First-principles data

With EAM (force field), we obtain for Co₂Ni₄Pt (space group Imm2, No. 44) a polycrystalline shear modulus in the Voigt-Reuss-Hill approximation of 67.93 GPa, a polycrystalline Young's modulus (Hill) of 181.6 GPa, a Hill-averaged Poisson ratio of 0.337, a polycrystalline longitudinal sound velocity of 4.918 km s⁻¹, a speed of sound (shear waves, polycrystal) of 2.439 km s⁻¹ and an elastic Debye temperature θ_D of 362.3 K.
With HSE06, we obtain for Ruddlesden–Popper Sr3Ti2O7 (space group I4/mmm) a cell parameter a of 3.895 Å, a unit-cell edge length c of 20.33 Å, a D_calc of 5.069 g cm⁻³, a mean NN distance of 2.107 Å and a mean nearest-neighbour (NN) distance of strontium for a coordination number of 9 of 2.706 Å. In experiments on it, a = 3.9, c = 20.4 Å (Ruddlesden-Popper).